formula & symmetry & case & theory & remark & magnetic moment [Bohr magnetons per atom] & experiment \\
\hline
Co-Mn-In compound Co$_2$MnIn & Fm$\bar{3}$m & - & GGA-PBEsol & - & 1.1 & - \\
Ta-Ni-Cu-Al compound TaNiCuAl & F$\bar{4}$3m & in the unit cell of TaIrCuAl & WC & - & 0.0 & - \\
V-Ir compound VIr & Pm$\bar{3}$m & - & GGA-PBEsol & - & 0.8 & - \\
LiRuF6 & P312 & +2.4% biaxial strain in the (0001) plane & DFT-LDA & - & 0.4 & - \\
dichromium triselenide & R$\bar{3}$c & - & HSE & - & 1.2 & - \\
Mn-Mo compound Mn$_3$Mo & Immm & - & GGA-PBEsol & - & 0.8 & - \\
vanadium platinum telluride VPtTe$_4$ & P$\bar{3}$m1 & - & rVV10 & - & 0.3 & - \\
manganese(II) selenide & Cmc2$_1$ & - & optB88-vdW+U+SOC & - & 0.0 & - \\
AlB2-type manganese diboride & - & [0001]–[11$\bar{2}$0] shear strain: +2.25% & OFR2 & - & 0.0 & unstrained MnB2 (AlB2 type, P6/mmm): saturation moment per atom 0.0833 μB (bulk magnetic measurements) \\
Mn-Fe-In-Ga compound MnFeInGa & Pmmm & - & r²SCAN & - & 1.5 & - \\
Hf3V2CN4 & P3m1 & on the lattice of Nb3V2CN4 & GGA-PBEsol & doubtful & 0.0 & - \\
lead iron iodide PbFe$_2$I$_6$ & C2/m & in the unit cell of PbMn$_2$I$_6$ & rVV10 & - & 0.9 & - \\
Fe3Rh & Pm-3m & - & HSE & not the ground state & 2.6 & Fe0.75Rh0.25 (alloy): saturation moment per atom 2.39 μB (0 K) \\
Mg-Ti-Ag compound Mg$_2$Ti$_3$Ag & P4/mmm & - & PBEsol+SOC & - & 0.2 & - \\
neodymium iron silicide NdFeSi$_3$ & I4mm & - & GGA-PBEsol & - & 0.6 & - \\
CuFe$_2$IO$_6$ & R3 & - & GGA-PBEsol & - & 0.0 & - \\
cobalt silicide Co$_5$Si & Cmmm & - & HSE & - & 1.5 & - \\
K$_2$MnCl$_4$Br$_2$ & I4/mmm & - & r²SCAN & - & 0.3 & - \\
SrCuO$_6$I & P312 & ε = +1.5% along [1$\bar{1}$00], all other strain components zero & GGA-PBEsol & doubtful: two programs disagree under PBEsol & 0.2 & - \\
Zn-Ni-Cu compound ZnNi$_2$Cu$_3$ & P6/mmm & in the unit cell of MgNi$_2$Cu$_3$ & WC & - & 0.0 & - \\
hafnium vanadium platinum sulfide HfV$_2$PtS$_8$ & C2/m & in the unit cell of HfSn$_2$PtS$_8$ & DFT-LDA & - & 0.2 & - \\
Fe-In compound Fe$_5$In & P$\bar{3}$m1 & - & optB88-vdW & - & 1.9 & - \\
cubic Ba2IrZnO6 & Fm-3m & (001) plane strained biaxially by -2% & HSE & not the ground state & 0.3 & - \\
gadolinium scandium carbide Gd$_3$ScC & Pm$\bar{3}$m & - & HSE & - & 4.7 & - \\
Fe-Co compound Fe$_2$Co & P$\bar{3}$m1 & under biaxial strain of +1.5% in the (0001) plane & GGA-PBEsol & - & 2.3 & - \\
NbVCN & P$\bar{6}$m2 & - & r²SCAN & - & 0.2 & - \\
ErFe2Si2 & I4/mmm & +2% biaxial strain in the (001) plane & WC & - & 0.6 & - \\
Sr$_2$Mn$_2$OSe$_2$F$_2$ & I4/mmm & at a pressure of 12 GPa & GGA-PBEsol & - & 0.6 & - \\
MoFe2InN & P4/mmm & - & r2SCAN+rVV10 & - & 0.8 & - \\
Cr2Ni5Pt & I4/mmm & - & GGA-PBEsol & doubtful & 0.5 & - \\
BeMn3Se4 & R3m & on the lattice of BeZn3Se4 & HSE & - & 1.9 & - \\
MnNi2AuN & P4/mmm & - & GGA-PBEsol & - & 0.7 & - \\